DFT results

Compound; Symmetry; Case; Functional; Remark; Result
amorphous oxide of In and Ga in the atomic ratio 1:2; -; O atom (bonded to 3 Ga at 1.86 to 1.89 Å), non-defective cell, melt-quench realization 4; LAK on r²SCAN geometries; "such values missed their lab check; a learned potential made the glass"; ¹⁷O quadrupolar coupling constant C_Q 6.71 MHz
α-cristobalite SiO2(101) with 4.9 OCH3 per nm²; -; "surface C atom (bonded to 3 H, and to C of the adsorbate; 2.0 Å above the adsorbate-free surface's top heavy atom) beside reacted InMe3 (split into C2H6In (on O) and C2H6 (with CH3 from the slab, with no bond to the surface)), coverage 0.61 per nm²"; HSE06 ΔSCF on r²SCAN+rVV10 geometries; "its lab check passed, but had no case like this; other products may be lower"; C 1s binding energy (referenced to the vacuum level of the adsorbate-free surface, calibrated to one measured line) 289.86 eV
zinc oxide ZnO; -; vanadium on the Zn site, charge +1, spin 1, about C3v symmetry, nucleus: O with 1 V at 1.91 Å and 3 Zn at 2.02 to 2.04 Å, 1.91 Å from the atom with the most spin, mean of 3 alike; PBEsol on HSE06 geometries; -; "isotropic ¹⁷O HFCC 1.22 MHz; anisotropic ¹⁷O hyperfine coupling constant b (A∥ = a + 2b) 1.89 MHz; electric quadrupole interaction constant eQV_zz/h of O-17 -0.31 MHz; spin density integrated over the atom's Voronoi cell 0.026 electrons"
bare (110)-oriented surface of rutile-structured SnO₂; -; "C atom (in C5HF6O2; bonded to O and 2 C; one of 2 alike) of reacted hexafluoroacetylacetone (enol) (split into C5HF6O2 (on Sn) and H (on O)), θ = 0.78 nm⁻²"; r²SCAN on r²SCAN+rVV10 geometries; other products may be lower; "C Bader charge (ground state) 0.77 e; spread of the C 1s initial-state shifts across like atoms (highest minus lowest) 0.06 eV"
wurtzite GaN; P63mc; Mn on Ga's site next to O on N's site, charge +1, spin 2, about Cs symmetry, nucleus: Ga with 4 N at 1.94 to 1.98 Å, 3.24 Å from the atom with the most spin; PBEsol on HSE06 geometries; the isotropic part lacks core polarization; "isotropic hf interaction constant a of ⁶⁹Ga 18.0 MHz; dipolar hyperfine coupling T(⁶⁹Ga) (A∥ = A_iso + 2T) 1.20 MHz"
amorphous oxide of In and Ga in the atomic ratio 2:1; -; O atom (neighbours In at 2.05 Å (which has 6 O), In at 2.08 Å (6 O), In at 2.10 Å (6 O)), quenched, defect-free, sample ID 2, 1 eV broadening applied, energy calibrant: measured ZnO peak; r²SCAN with half a core hole; "not checked against measurements; a learned potential made the glass"; "oxygen K-edge photoabsorption cross section at peak 1 of 3 0.84 Mb; cross section at the 2nd of 3 maxima in the O K-edge NEXAFS 0.82 Mb; O K-edge XANES peak cross-section (peak 3 of 3) 0.94 Mb"
freestanding (001)-oriented tetragonal HfO₂ (P42/nmc) thin film with a thickness of 2 cation layers; -; 2 adsorbed H₂O per face per 25 Å² surface unit cell, indices based on a 3.6 × 3.6 × 5.2 Å unit cell; r²SCAN+rVV10; "not checked against measurements; it may have no barrier to the lower form; sensitive to the arrangement of H; only metastable"; "average M–O_2c bond length at the lower-vacuum-level surface 2.05 Å; average Bader charge of 2-fold cation-coordinated oxygen at the lower-vacuum-level surface -1.29 e; average M–O_4c bond length at the lower-vacuum-level surface 2.20 Å; average Bader charge of 4-fold cation-coordinated oxygen at the lower-vacuum-level surface -1.33 e; mean bond length of OH with 2 nearest-neighbour cations at the face of lower vacuum energy 2.23 Å; avg. Bader charge of 2-fold cation-coordinated OH on the slab face with lower E_vac -0.70 e"
β-Ga₂O₃; C2/m; pair made of Be on the Ga site and Si on the Ga site (BeGa–SiGa), charge +1, spin 1/2, on the Ga site with 4 O at a mean 1.84 Å and the Ga site with 4 O at a mean 1.84 Å, about Cs symmetry, nucleus: Ga with 4 O at 1.83 to 1.87 Å, 3.37 Å from the atom with the most spin, mean of 2 alike; hybrid DFT (HSE06); -; "e²qQ/h for ⁶⁹Ga 22.5 MHz; η 0.17; spin density integrated over the atom's Voronoi cell 0.000 electrons"